Calculated properties

- ordered Ge$_{0.8}$Si$_{0.2}$ [C2/m]: PET-OMat-S (machine-learned potential) E$_{form}$ 0.01 eV atom⁻¹
- LaI$_3$ (lanthanum triiodide) [R$\bar{3}$]: SevenNet-l3i5+D3(BJ) (machine-learned potential) E$_{form}$ -1.83 eV atom⁻¹ [expt.: LaI3 (Cmcm): formation enthalpy -700.8 kJ/mol, or -1.816 eV/atom (298 K)]
- MgCl$_2$ (magnesium dichloride) [Pna2$_1$]: LAK (remark: doubtful: it includes the strain energy of another functional's geometry) E$_{form}$ -2.12 eV atom⁻¹ [expt.: MgCl2 (chloromagnesite, R-3m): formation enthalpy -153.28 kcal/mol]
- ordered W$_{0.5}$Mo$_{0.5}$Se$_2$ [C2/m]: r2SCAN+D3(BJ) E$_{form}$ -0.69 eV atom⁻¹
- ScCsCl$_3$ [Pm$\bar{3}$m]: DFT (PBE) E$_{form}$ -1.96 eV atom⁻¹
- Pd$_6$Si$_2$Ge [P$\bar{6}$]: MACE-MPA-0 (machine-learned potential) E$_{form}$ -0.65 eV atom⁻¹
- ordered BiSbS$_{0.5}$Te$_{2.5}$ [Pm], nanosheet, layer count 1: DFT-LDA (remark: doubtful: it includes the strain energy of another functional's geometry) E$_{form}$ -0.13 eV atom⁻¹
- Sb$_2$SeTe$_2$ [Cm], nanosheet, layer count 1: DFT-LDA (remark: doubtful: it includes the strain energy of another functional's geometry) E$_{form}$ -0.10 eV atom⁻¹
- GeBiInTe4 [R3m]: PBE+rVV10L (remark: doubtful: it includes the strain energy of another functional's geometry) E$_{form}$ -0.18 eV atom⁻¹
- ordered Zr$_{0.25}$Ti$_{0.75}$N [C2/m]: PET-OMAD-S (machine-learned potential) E$_{form}$ -1.93 eV atom⁻¹
- B$_{12}$GeC$_2$ [Cm]: LAK (remark: doubtful: it includes the strain energy of another functional's geometry) E$_{form}$ -0.06 eV atom⁻¹
- GaCu$_2$Sr [R$\bar{3}$m]: PBE+D4 (remark: doubtful: it includes the strain energy of another functional's geometry) E$_{form}$ -0.14 eV atom⁻¹
- W$_2$Si$_3$C$_5$ [P3m1]: PET-MAD-S 1.6 (machine-learned potential) E$_{form}$ 0.13 eV atom⁻¹
- ordered AgAl$_{0.25}$Ga$_{0.75}$O$_2$ [R$\bar{3}$m]: SevenNet-l3i5 (machine-learned potential) E$_{form}$ -1.41 eV atom⁻¹
- Pb$_5$SnLa$_8$ [I$\bar{4}$]: DFT (PBEsol) E$_{form}$ -0.67 eV atom⁻¹
- SC16 gallium(III) arsenide: DFT-LDA E$_{form}$ -0.20 eV atom⁻¹ [expt.: GaAs (F-43m): formation enthalpy -71 kJ/mol (298 K)]
- ordered HfNCl$_{0.5}$Br$_{0.5}$ [R3m]: DFT-LDA (remark: doubtful: it includes the strain energy of another functional's geometry) E$_{form}$ -2.15 eV atom⁻¹
- Ge$_3$N$_4$ (germanium(IV) nitride) [P31c]: DFT-LDA (remark: doubtful: it includes the strain energy of another functional's geometry) E$_{form}$ -0.33 eV atom⁻¹ [expt.: Ge3N4 (phase not stated): formation enthalpy -0.0917 eV/atom (298 K)]
- ordered Hf$_{0.5}$Zr$_{0.5}$Ge$_{0.5}$Si$_{0.5}$O$_4$ [I$\bar{4}$]: MACE-MPA-0+D3(BJ) (machine-learned potential) E$_{form}$ -3.07 eV atom⁻¹
- ordered KBa$_{1.5}$SrCa$_{0.5}$ [R3m]: DFT (PBE) E$_{form}$ 0.12 eV atom⁻¹
- Nb$_3$Se$_2$S$_4$ [P1]: r2SCAN meta-GGA (remark: doubtful: it includes the strain energy of another functional's geometry) E$_{form}$ -1.08 eV atom⁻¹
- NiCo$_2$ [P$\bar{3}$m1]: vdW-DF2 (remark: doubtful: it includes the strain energy of another functional's geometry) E$_{form}$ 0.11 eV atom⁻¹
- YNi$_2$B$_2$C (yttrium nickel borocarbide) [I4/mmm]: DFT (PBE) (remark: doubtful: it includes the strain energy of another functional's geometry) E$_{form}$ -0.54 eV atom⁻¹
- ordered Cs$_{0.5}$Rb$_{0.5}$Cl [P$\bar{3}$m1]: DFT (PBEsol) E$_{form}$ -1.98 eV atom⁻¹
- SiO2 [Pna21]: MACE-MPA-0+D3(BJ) (machine-learned potential) E$_{form}$ -2.99 eV atom⁻¹ [expt.: SiO2 (phase not stated): formation enthalpy -3.15 eV/atom (298 K, crystalline)]
- YAlO$_3$ (yttrium monoaluminate) [R$\bar{3}$c]: DFT (PBEsol) E$_{form}$ -3.40 eV atom⁻¹ [expt.: YAlO3 (perovskite, Pnma): formation enthalpy -1813.4 kJ/mol (298 K)]
- ordered NiGe$_{0.5}$Si$_{0.5}$ [P2$_1$/m]: DFT (PBEsol) E$_{form}$ -0.46 eV atom⁻¹
- Zn$_4$Mg$_2$SSe$_5$ [P3m1]: DFT (PBEsol) (remark: doubtful: it includes the strain energy of another functional's geometry) E$_{form}$ -0.84 eV atom⁻¹
- GeHfN$_2$O [Cm]: DFT (PBE) E$_{form}$ -1.31 eV atom⁻¹
- Sn$_3$TaSe$_8$ [C2/m]: r2SCAN+rVV10 (remark: doubtful: it includes the strain energy of another functional's geometry) E$_{form}$ -0.54 eV atom⁻¹
- Ti$_5$NiBPbSi [Pm]: DFT (PBE) (remark: doubtful: it includes the strain energy of another functional's geometry) E$_{form}$ -0.36 eV atom⁻¹
- Zn$_3$S$_2$Se [Cm]: PET-OMAD-S (machine-learned potential) E$_{form}$ -0.77 eV atom⁻¹